Q: What does r²SCAN give for Fe1 H1 Hf1 (Pmma, No. 51)?
A: The atomic volume is 11.3 Å^3/atom.

Q: What does rev-vdW-DF2 give for IrTeF (P3m1)?
A: The harmonic average of the effective mass of holes over crystal directions is 0.328 mₑ, the modulus of rigidity (Hill average) is 26.81 GPa, the E_Hill is 70.01 GPa, the C11 is 153.0 GPa and the C12 is 61.70 GPa.